[PBEsol with the coupling to phonons] Li2AlB2 (R-3m, No. 166): electronic heat capacity coefficient γ_el = 5.01 mJ/(mol K²)
[DFT (r2SCAN)] TaNb2N4 (P4/mmm, No. 123): theoretical density = 8.93 g/cc, energy above the lowest-energy combination of other phases = 178 meV atom⁻¹, cohesive energy per atom = 6.80 eV/atom, DOS at E_F = 0.23 per eV per atom
[DFT (r2SCAN)] CaZnSi (P63/mmc, No. 194): current spin polarization (I_maj − I_min)/(I_maj + I_min) = 0.00 %, smallest principal value of the plasma frequency tensor = 1.22 eV, highest Drude plasma frequency along any direction = 1.67 eV, ρ × λ = 92.3 10⁻¹⁶ Ω m², best-axis resistivity scaling figure of merit ρ_0 × λ = 91.5 10⁻¹⁶ Ω m², ρλ figure of merit along the least favorable axis = 94.0 10⁻¹⁶ Ω m²
[hybrid DFT (HSE06)] SmPaO4 (P4/mmm, No. 123): V/N = 13.2 Å3/atom
[DFT (r2SCAN)] Y4C3 (I-43d, No. 220): lattice thermal conductivity along the most conductive direction at 300 K (BTE, r2SCAN) = 3.88 W/m-K
[DFT (r2SCAN)] Zr2Nb2Zn (R-3m, No. 166): net spin moment = 0.00 Bohr magnetons per atom
[hybrid DFT (HSE06)] Cs4PrDy2BiS8 (C2/m, No. 12) (remark: 4f levels left out): calculated bandgap = 2.89 eV
[r2SCANh] SrAg2SiS4 (I222): formation energy per atom = -1.05 eV/atom